Calculated properties

At the DFT-r2SCAN level, K2SrSnS4 (space group I-42m, No. 121) (-1.5% equibiaxial strain in (001)) (remark: without LO-TO splitting) shows a highest Γ-point phonon frequency of 333 cm⁻¹.
At the PET-OMAD-S (machine-learned potential) level, CsRbSn2O3 (space group R-3m, No. 166) (-1.6% equibiaxial strain in (10-10)) shows a minimum optical phonon frequency ω_min at the Γ point (imaginary modes negative) of 50.01 cm⁻¹.
At the WC level, ZrV3C4 (space group Pm-3m, No. 221) shows a Voigt-Reuss-Hill Poisson ratio ν_VRH of 0.220, a polycrystalline longitudinal sound velocity of 9.366 km s⁻¹, a polycrystalline transverse sound velocity of 5.610 km s⁻¹ and a θ_D from elastic constants of 861.7 K.
According to DFT-PBEsol, Hg2ZnSSe2 (space group Imm2, No. 44) (constrained to the Cd2ZnSSe2 lattice) has a minimum optical phonon frequency ω_min at the Γ point (imaginary modes negative) of 21.10 cm⁻¹.